Simulation summary

Q: What does HSE06 give for Ca3 O4 Sr1 in Pm-3m (+3% biaxial strain in the (001) plane, other dimensions held)?
A: The computed band gap is 4.91 eV.

Q: What does HSE06 give for Hf1 N6 Ti4 V1 in P3m1?
A: The computed band gap is 0.00 eV.

Task: estimate the DD-RSH-CAM result for O1 Pb1 in P63mc.
Answer: computed band gap 2.87 eV
As measured, O1 Pb1 (tetragonal, P4/nmm) has a band gap of 1.9 eV (indirect).

Q: What does HSE06 give for As1 F6 Rh1 in R-3?
A: The computed band gap is 3.27 eV.

Q: What does GLLB-SC give for Te2 Tl1 Y1 in R-3m?
A: The computed band gap is 1.54 eV.

Task: estimate the HLE16 result for Br1 Cl3 Sn1 in Pmn21.
Answer: computed band gap 3.43 eV

Q: What does HSE06 give for Al1 Ga3 P1 Sb3 in Amm2?
A: The computed band gap is 0.22 eV.

Q: What does LDA give for Al1 C1 O1 Sc1 in P63mc?
A: The computed band gap is 1.08 eV.

Q: What does SCAN give for Au7 Ni1 in Fm-3m?
A: The computed band gap is 0.00 eV.

Task: estimate the HISS result for Ga4 In1 N5 in R3m.
Answer: computed band gap 2.56 eV
In experiments on In0.20Ga0.80N (alloy, P63mc), the band gap is 2.4 eV (film, 298 K, n-type, corrected for Fermi energy using interpolated electron mass, resonant Raman scattering).

Q: What does PBEsol give for Ba2 Cd1 O3 in P-3m1?
A: The computed band gap is 1.79 eV.

Task: estimate the HSE06 result for Mg2ZnCdTe4 in Pm (+2.4% biaxial strain in the (001) plane).
Answer: computed band gap 2.13 eV